Relaxed structures from a DFT study of SiI2 adsorbed on Ni-terminated δ-Ni2Si(100) (axes b < a < c) precovered with 13.4 Si per nm²

They can include metastable forms and reference structures, such as a clean host or a free molecule. Learned potentials proposed many of the starting structures, and made any amorphous part.

A slab (I2Ni48Si39), relaxed in rev-vdW-DF2 with the first 32 atoms held:
89
Lattice="10.2355 0 0 -0.551 10.2207 0 0 0 25" pbc="T T F"
Ni 0.311 1.679 6
Ni 7.85 4.234 6
Ni 5.154 6.789 6
Ni 2.457 9.344 6
Ni 4.737 0.949 6.646
Ni 2.041 3.504 6.646
Ni 9.58 6.059 6.646
Ni 6.883 8.614 6.646
Si 9.008 0.055 6.872
Si 6.311 2.61 6.872
Si 3.615 5.165 6.872
Si 0.918 7.72 6.872
Si 2.542 1.332 7.232
Si -0.155 3.887 7.232
Si 7.384 6.443 7.232
Si 4.687 8.998 7.232
Ni 8.507 2.226 7.459
Ni 5.81 4.782 7.459
Ni 3.114 7.337 7.459
Ni 0.417 9.892 7.459
Ni 6.777 0.401 8.104
Ni 4.081 2.956 8.104
Ni 1.384 5.511 8.104
Ni 8.923 8.067 8.104
Ni 0.762 2.154 8.508
Ni 8.3 4.709 8.508
Ni 5.604 7.264 8.508
Ni 2.907 9.819 8.508
Ni 9.268 0.329 9.154
Ni 6.571 2.884 9.154
Ni 3.874 5.439 9.154
Ni 1.178 7.994 9.154
Si 5.01 1.221 9.303
Si 2.306 3.784 9.301
Si 9.854 6.337 9.312
Si 7.147 8.9 9.313
Si 8.759 2.51 9.694
Si 6.07 5.067 9.7
Si 3.38 7.615 9.687
Si 0.679 10.152 9.725
Ni 2.81 1.605 9.878
Ni 0.114 4.157 9.915
Ni 7.652 6.722 9.898
Ni 4.948 9.263 9.938
Ni 7.24 0.927 10.636
Ni 4.582 3.459 10.661
Ni 1.855 6.059 10.656
Ni 9.421 8.546 10.659
Ni 0.2 1.603 11.061
Ni 7.727 4.13 11.117
Ni 5.024 6.69 11.168
Ni 2.354 9.164 11.151
Ni 4.651 0.893 11.553
Ni 2.018 3.382 11.551
Ni 9.555 5.979 11.572
Ni 6.852 8.543 11.577
Si 3.522 5.074 11.956
Si 8.352 10.201 11.976
Si 2.429 1.175 12.082
Si 6.202 2.504 12.068
Si -0.189 3.772 12.145
Si 7.346 6.37 12.113
Si 0.833 7.616 12.133
Si 4.611 8.936 12.184
Ni 0.294 9.902 12.61
Ni 8.499 2.168 12.69
Ni 5.776 4.738 12.74
Ni 3.07 7.326 12.877
Ni 6.651 0.342 13.06
Ni 1.372 5.321 13.06
Ni 3.858 2.711 13.169
Ni 8.872 7.926 13.21
Si 7.85 4.194 13.598
Si 5.168 6.759 13.689
Si 2.203 9.222 13.879
Si 4.526 0.7 14.084
Si 1.706 3.165 14.06
Si 9.511 5.901 14.061
Si 6.809 8.484 14.068
Si -0.016 1.357 14.162
Si 4.631 4.196 14.689
Si 2.956 5.944 14.742
Si -0.095 9.187 14.835
Si 7.82 1.746 14.884
Si 0.967 4.995 15.545
Si 5.84 10.164 15.497
Si 6.404 3.449 16.074
I 7.376 5.57 17.032
I 5.429 2.281 18.078

A slab (I2Ni48Si39), relaxed in rev-vdW-DF2 with the first 32 atoms held:
89
Lattice="10.2355 0 0 -0.551 10.2207 0 0 0 25" pbc="T T F"
Ni 0.311 1.679 6
Ni 7.85 4.234 6
Ni 5.154 6.789 6
Ni 2.457 9.344 6
Ni 4.737 0.949 6.646
Ni 2.041 3.504 6.646
Ni 9.58 6.059 6.646
Ni 6.883 8.614 6.646
Si 9.008 0.055 6.872
Si 6.311 2.61 6.872
Si 3.615 5.165 6.872
Si 0.918 7.72 6.872
Si 2.542 1.332 7.232
Si -0.155 3.887 7.232
Si 7.384 6.443 7.232
Si 4.687 8.998 7.232
Ni 8.507 2.226 7.459
Ni 5.81 4.782 7.459
Ni 3.114 7.337 7.459
Ni 0.417 9.892 7.459
Ni 6.777 0.401 8.104
Ni 4.081 2.956 8.104
Ni 1.384 5.511 8.104
Ni 8.923 8.067 8.104
Ni 0.762 2.154 8.508
Ni 8.3 4.709 8.508
Ni 5.604 7.264 8.508
Ni 2.907 9.819 8.508
Ni 9.268 0.329 9.154
Ni 6.571 2.884 9.154
Ni 3.874 5.439 9.154
Ni 1.178 7.994 9.154
Si 4.997 1.224 9.317
Si 2.304 3.785 9.319
Si 9.849 6.34 9.315
Si 7.148 8.895 9.3
Si 8.772 2.487 9.743
Si 6.051 5.079 9.701
Si 3.368 7.611 9.704
Si 0.692 10.161 9.69
Ni 2.797 1.604 9.926
Ni 0.109 4.17 9.911
Ni 7.655 6.733 9.891
Ni 4.932 9.255 9.926
Ni 7.229 0.829 10.561
Ni 4.512 3.496 10.635
Ni 1.895 6.015 10.666
Ni 9.444 8.61 10.705
Ni 7.786 4.254 10.987
Ni 0.268 1.536 11.095
Ni 5.027 6.7 11.154
Ni 2.329 9.199 11.202
Ni 4.637 0.89 11.588
Ni 1.98 3.455 11.588
Ni 9.524 6.028 11.571
Ni 6.921 8.56 11.559
Si 6.197 2.514 11.852
Si 0.843 7.618 12.05
Si 8.976 0.01 12.106
Si 3.544 5.067 12.121
Si 7.294 6.366 12.108
Si 2.418 1.272 12.16
Si 10.007 3.804 12.151
Si 4.684 8.912 12.167
Ni 8.38 2.253 12.313
Ni 5.858 4.67 12.587
Ni 3.156 7.287 12.829
Ni 0.361 9.902 12.914
Ni 6.75 0.303 12.99
Ni 1.262 5.41 13.068
Ni 3.93 2.872 13.214
Ni 8.772 7.834 13.231
Si 2.484 9.351 13.698
Si 5.086 6.552 13.876
Si 7.642 3.892 13.955
Si 4.699 0.865 14.074
Si 1.821 3.281 14.084
Si 9.35 5.692 14.069
Si 6.692 8.429 14.065
Si 0.336 1.362 14.496
Si 8.177 1.614 14.551
Si 1.915 6.981 14.721
Si 5.178 4.209 14.795
Si 0.072 8.476 14.784
Si 6.564 0.111 15.442
Si 0.984 5.006 15.545
Si 0.146 10.207 16.39
I 2.423 10.121 17.417
I 8.703 10.162 18.215

A slab (I2Ni48Si39), relaxed in rev-vdW-DF2 with the first 32 atoms held:
89
Lattice="10.2355 0 0 -0.551 10.2207 0 0 0 25" pbc="T T F"
Ni 0.311 1.679 6
Ni 7.85 4.234 6
Ni 5.154 6.789 6
Ni 2.457 9.344 6
Ni 4.737 0.949 6.646
Ni 2.041 3.504 6.646
Ni 9.58 6.059 6.646
Ni 6.883 8.614 6.646
Si 9.008 0.055 6.872
Si 6.311 2.61 6.872
Si 3.615 5.165 6.872
Si 0.918 7.72 6.872
Si 2.542 1.332 7.232
Si -0.155 3.887 7.232
Si 7.384 6.443 7.232
Si 4.687 8.998 7.232
Ni 8.507 2.226 7.459
Ni 5.81 4.782 7.459
Ni 3.114 7.337 7.459
Ni 0.417 9.892 7.459
Ni 6.777 0.401 8.104
Ni 4.081 2.956 8.104
Ni 1.384 5.511 8.104
Ni 8.923 8.067 8.104
Ni 0.762 2.154 8.508
Ni 8.3 4.709 8.508
Ni 5.604 7.264 8.508
Ni 2.907 9.819 8.508
Ni 9.268 0.329 9.154
Ni 6.571 2.884 9.154
Ni 3.874 5.439 9.154
Ni 1.178 7.994 9.154
Si 5.004 1.229 9.3
Si 2.306 3.788 9.314
Si 9.846 6.336 9.318
Si 7.144 8.889 9.318
Si 8.752 2.505 9.743
Si 6.064 5.071 9.69
Si 3.374 7.606 9.704
Si 0.701 10.148 9.703
Ni 2.817 1.619 9.891
Ni 0.112 4.166 9.912
Ni 7.641 6.712 9.927
Ni 4.931 9.256 9.927
Ni 7.182 0.874 10.56
Ni 9.437 8.527 10.635
Ni 4.595 3.507 10.705
Ni 1.861 6.048 10.666
Ni 0.336 1.619 10.986
Ni 7.713 4.186 11.095
Ni 5.016 6.655 11.202
Ni 2.378 9.215 11.152
Ni 4.682 0.987 11.559
Ni 2.013 3.449 11.57
Ni 9.537 5.999 11.588
Ni 6.829 8.511 11.589
Si 8.367 10.156 11.856
Si 2.471 1.241 12.108
Si 6.271 2.579 12.101
Si 3.519 5.087 12.05
Si 0.827 7.647 12.116
Si 10.003 3.813 12.152
Si 7.332 6.317 12.16
Si 4.604 8.993 12.168
Ni 8.543 2.103 12.312
Ni 0.305 9.935 12.584
Ni 3.063 7.38 12.832
Ni 5.825 4.729 12.916
Ni 6.681 0.373 12.991
Ni 1.292 5.387 13.069
Ni 3.855 2.796 13.231
Ni 8.85 7.916 13.212
Si 5.161 6.82 13.698
Si 2.223 9.266 13.878
Si -0.018 1.455 13.954
Si 4.563 0.751 14.067
Si 1.686 3.256 14.068
Si 9.374 5.834 14.085
Si 6.804 8.575 14.074
Si 7.535 4.249 14.496
Si 7.914 1.871 14.552
Si 2.827 6.122 14.722
Si 4.415 4.358 14.786
Si -0.12 9.233 14.794
Si 6.502 0.177 15.443
Si 0.904 5.086 15.546
Si 6.141 4.537 16.389
I 5.91 6.803 17.419
I 6.202 2.863 18.219

A slab (I2Ni48Si39), relaxed in rev-vdW-DF2 with the first 32 atoms held:
89
Lattice="10.2355 0 0 -0.551 10.2207 0 0 0 25" pbc="T T F"
Ni 0.311 1.679 6
Ni 7.85 4.234 6
Ni 5.154 6.789 6
Ni 2.457 9.344 6
Ni 4.737 0.949 6.646
Ni 2.041 3.504 6.646
Ni 9.58 6.059 6.646
Ni 6.883 8.614 6.646
Si 9.008 0.055 6.872
Si 6.311 2.61 6.872
Si 3.615 5.165 6.872
Si 0.918 7.72 6.872
Si 2.542 1.332 7.232
Si -0.155 3.887 7.232
Si 7.384 6.443 7.232
Si 4.687 8.998 7.232
Ni 8.507 2.226 7.459
Ni 5.81 4.782 7.459
Ni 3.114 7.337 7.459
Ni 0.417 9.892 7.459
Ni 6.777 0.401 8.104
Ni 4.081 2.956 8.104
Ni 1.384 5.511 8.104
Ni 8.923 8.067 8.104
Ni 0.762 2.154 8.508
Ni 8.3 4.709 8.508
Ni 5.604 7.264 8.508
Ni 2.907 9.819 8.508
Ni 9.268 0.329 9.154
Ni 6.571 2.884 9.154
Ni 3.874 5.439 9.154
Ni 1.178 7.994 9.154
Si 5.008 1.224 9.306
Si 2.305 3.796 9.318
Si 9.857 6.336 9.3
Si 7.143 8.897 9.297
Si 8.781 2.501 9.681
Si 6.062 5.051 9.743
Si 3.368 7.62 9.677
Si 0.687 10.165 9.704
Ni 2.801 1.611 9.892
Ni 0.11 4.164 9.928
Ni 7.654 6.722 9.867
Ni 4.942 9.26 9.928
Ni 7.243 0.929 10.626
Ni 4.536 3.443 10.634
Ni 1.89 6.058 10.685
Ni 9.427 8.572 10.658
Ni 7.785 4.07 11.104
Ni 4.974 6.707 11.124
Ni 0.182 1.558 11.163
Ni 2.323 9.157 11.192
Ni 9.489 6.002 11.543
Ni 6.817 8.498 11.546
Ni 4.668 0.87 11.562
Ni 1.992 3.435 11.58
Si 8.341 10.169 11.944
Si 6.22 2.487 12.04
Si 2.464 1.235 12.098
Si 3.505 5.074 12.069
Si 7.264 6.308 12.062
Si 0.797 7.603 12.097
Si 9.989 3.816 12.16
Si 4.591 8.881 12.167
Ni 5.761 4.716 12.508
Ni 8.444 2.212 12.812
Ni 0.354 9.835 12.784
Ni 3.11 7.247 12.949
Ni 6.71 0.223 13.033
Ni 1.207 5.431 13.089
Ni 8.731 7.822 13.124
Ni 3.998 2.834 13.195
Si 0.285 1.637 13.684
Si 2.419 9.323 13.686
Si 7.572 4.056 13.887
Si 5.026 6.449 13.936
Si 4.627 0.812 14.049
Si 6.649 8.326 14.044
Si 1.939 3.345 14.056
Si 9.334 5.781 14.081
Si 8.228 0.974 14.73
Si 9.262 9.42 14.65
Si 5.267 4.128 14.791
Si 1.891 6.924 14.844
Si 5.756 10.112 15.518
Si 0.938 4.905 15.568
Si 0.516 8.442 16.139
I 1.911 10.21 17.242
I 9.465 7.289 17.947

A slab (I2Ni48Si39), relaxed in rev-vdW-DF2 with the first 32 atoms held:
89
Lattice="10.2355 0 0 -0.551 10.2207 0 0 0 25" pbc="T T F"
Ni 0.311 1.679 6
Ni 7.85 4.234 6
Ni 5.154 6.789 6
Ni 2.457 9.344 6
Ni 4.737 0.949 6.646
Ni 2.041 3.504 6.646
Ni 9.58 6.059 6.646
Ni 6.883 8.614 6.646
Si 9.008 0.055 6.872
Si 6.311 2.61 6.872
Si 3.615 5.165 6.872
Si 0.918 7.72 6.872
Si 2.542 1.332 7.232
Si -0.155 3.887 7.232
Si 7.384 6.443 7.232
Si 4.687 8.998 7.232
Ni 8.507 2.226 7.459
Ni 5.81 4.782 7.459
Ni 3.114 7.337 7.459
Ni 0.417 9.892 7.459
Ni 6.777 0.401 8.104
Ni 4.081 2.956 8.104
Ni 1.384 5.511 8.104
Ni 8.923 8.067 8.104
Ni 0.762 2.154 8.508
Ni 8.3 4.709 8.508
Ni 5.604 7.264 8.508
Ni 2.907 9.819 8.508
Ni 9.268 0.329 9.154
Ni 6.571 2.884 9.154
Ni 3.874 5.439 9.154
Ni 1.178 7.994 9.154
Si 5.006 1.226 9.301
Si 2.3 3.782 9.295
Si 9.838 6.333 9.301
Si 7.142 8.895 9.311
Si 8.76 2.505 9.703
Si 6.081 5.052 9.695
Si 3.384 7.609 9.723
Si 0.672 10.178 9.703
Ni 2.81 1.618 9.895
Ni 0.091 4.159 9.926
Ni 7.644 6.72 9.908
Ni 4.951 9.277 9.927
Ni 1.863 5.971 10.589
Ni 7.267 0.911 10.652
Ni 4.584 3.478 10.672
Ni 9.368 8.592 10.651
Ni 0.216 1.607 11.098
Ni 7.756 4.132 11.14
Ni 5.1 6.667 11.106
Ni 2.399 9.318 11.053
Ni 4.701 0.931 11.569
Ni 2.007 3.467 11.559
Ni 9.503 6.066 11.579
Ni 6.86 8.562 11.577
Si 0.875 7.652 11.857
Si 6.254 2.539 12.045
Si 3.551 5.085 12.03
Si 2.5 1.286 12.114
Si 7.285 6.351 12.132
Si 8.376 10.194 12.064
Si 10.01 3.878 12.172
Si 4.663 8.955 12.175
Ni 3.085 7.35 12.482
Ni 0.424 9.833 12.586
Ni 8.516 2.214 12.705
Ni 5.793 4.742 12.777
Ni 1.306 5.485 13.028
Ni 6.727 0.332 13.081
Ni 3.996 2.826 13.203
Ni 8.682 7.89 13.266
Si 0.325 1.599 13.617
Si 4.922 6.611 13.931
Si 4.467 0.695 14.032
Si 7.686 4.015 14.025
Si 2.238 9.09 13.972
Si 1.936 3.398 14.053
Si 9.406 5.826 14.071
Si 6.58 8.44 14.116
Si 2.633 6.795 14.715
Si -0.199 9.077 14.658
Si 7.878 1.685 14.905
Si 5.085 4.082 14.892
Si 6.24 0.058 15.498
Si 1.065 5.175 15.464
Si 9.715 0.539 16.075
I 1.455 1.607 17.195
I 8.082 9.507 17.991
